Computed values

CoPtNi2Al4 (P4mm)
functional: PET-OMat-S (machine-learned potential)
polycrystalline shear modulus in the Voigt-Reuss-Hill approximation: 61.99 GPa
E$_{VRH}$: 165.5 GPa
elastic constant C$_{11}$: 207.5 GPa
elastic constant C$_{12}$: 136.2 GPa
elastic constant C$_{13}$: 153.9 GPa
elastic constant C$_{33}$: 201.5 GPa

Cs$_{2}$PtF$_{4}$Cl$_{2}$ (No. 139)
functional: PET-MAD-S 1.6+D3(BJ) (machine-learned potential)
polycrystalline shear modulus in the Voigt-Reuss-Hill approximation: 10.35 GPa
E$_{VRH}$: 26.26 GPa
elastic constant C$_{11}$: 47.93 GPa
elastic constant C$_{12}$: 12.26 GPa
elastic constant C$_{13}$: 7.38 GPa
elastic constant C$_{33}$: 27.76 GPa

Cd$_{6}$Zn$_{3}$HgSe$_{2}$Te$_{8}$ (No. 6)
functional: Stillinger-Weber (force field)
polycrystalline shear modulus in the Voigt-Reuss-Hill approximation: 21.23 GPa
E$_{VRH}$: 55.53 GPa
maximum phonon frequency at Γ (simulation cell): 267.0 1/cm
E$_{mix}$ (ref. Cd$_{3}$Hg$_{2}$SeTe$_{4}$ and Cd$_{3}$Zn$_{2}$SeTe$_{4}$, both R3m): 0.647 meV atom⁻¹
VRH Poisson's ratio: 0.308
polycrystalline longitudinal elastic wave velocity v$_{l}$: 3.555 km/s

PbCdSn$_{2}$Te$_{4}$ (No. 47)
functional: PBEsol
polycrystalline shear modulus in the Voigt-Reuss-Hill approximation: 24.09 GPa
E$_{VRH}$: 61.95 GPa
VRH Poisson's ratio: 0.286
polycrystalline longitudinal elastic wave velocity v$_{l}$: 3.331 km/s
polycrystalline transverse sound velocity: 1.824 km/s
Debye temperature from elastic wave velocities: 193.6 K